DFT results

compound; functional; result
Pnma SrY2O4(100) on P63/mmc MoSe2(0001); r²SCAN+rVV10 with HSE06 band edges; "Ev(SrY2O4) - Ev(MoSe2) 0.0535 eV; Ec(SrY2O4) - Ec(MoSe2) 3.95 eV"
F-43m CdS(111)B on R-3c Cr2O3(0001), fit 2; r²SCAN+rVV10 with HSE06 band edges; "Ev(CdS) - Ev(Cr2O3) 0.259 eV; Ec(CdS) - Ec(Cr2O3) -2.18 eV"
hexagonal lanthanum fluoride selenide (10-10)/rhombohedral LiRhO2(10-14) heterojunction; r²SCAN+rVV10 with HSE06 band edges; "Ev(LaSeF) - Ev(LiRhO2) 0.0749 eV; Ec(LaSeF) - Ec(LiRhO2) -0.860 eV"
R-3c InF3(01-12) on I-42d CuGaS2(101); r²SCAN+rVV10 with HSE06 band edges; "Ev(InF3) - Ev(CuGaS2) -5.45 eV; Ec(InF3) - Ec(CuGaS2) -1.19 eV"